With r2SCAN meta-GGA, we obtain for Au1 Na1 Te4 (space group P2/c) a calculated smallest direct gap of 1.014 eV. With CHGNet 0.3.0+D3(BJ) (machine-learned potential), we obtain for S6 Sn2 Ti1 (space group P-3m1) (+1.6% biaxial strain in the (0001) plane) an energy relative to the unstrained cell of 3.440 meV/atom and a mean in-plane stress, positive in tension of 1.700 GPa. Calculations on SnGeO4 (space group Cmmm) (+2% biaxial strain in the (001) plane) with PET-OMat-S (machine-learned potential) (remark: without LO-TO splitting) yield a highest zone-center phonon frequency of 703 cm⁻¹. Calculations on Ba5 Co1 O12 Pb3 (space group Cm) with r2SCAN meta-GGA yield a largest spin moment on one atom of 2.500 μB. With DFT (PBE), we obtain for Nb1 O6 Ru1 Sr2 (space group I4/m) (-3% biaxial strain in the (001) plane) a volume of 12 Å³ per atom. Calculations on Ca2NbSnO6 (space group I4/m) with MACE-MPA-0 (machine-learned potential) yield a lowest optical phonon at the zone centre (negative if imaginary) of -166.6 cm⁻¹. With r2SCAN meta-GGA, we obtain for SiGe7 (space group Pmm2) (remark: without LO-TO splitting) a highest zone-center phonon frequency of 397 cm⁻¹. Calculations on Bi1 Cl2 Sb1 Se2 (space group P2_1/m) with PBE+D3(BJ) yield a mean electron effective mass of 0.31 electron masses. Calculations on Bi2 Hg1 Si1 (space group P3m1) with DFT (PBEsol) yield a density of 7.930 g/cm³, a mean distance to the nearest neighbour of 2.735 Å, a lattice constant a of 4.554 Å, a lattice constant c of 7.541 Å and a mean distance from the Hg site to its 4 nearest neighbours of 2.831 Å. Calculations on AgTlSe (space group Pnma) with AM05 (remark: doubtful) yield a hole mass (harmonic mean over directions) of 0.558 m_e. With DFT (PBEsol), we obtain for Au1 In1 O4 Zn1 (space group R3m) (on the lattice of ZnAuGaO4) a density of states within about 0.2 eV of the Fermi level of 0.231 states/eV per atom. With DFT (PBEsol), we obtain for a nanosheet of Se1 Te1 V1 (+0.75% uniaxial strain in its plane, at right angles to a shortest lattice vector) a net magnetic moment of 0.3 μB per atom.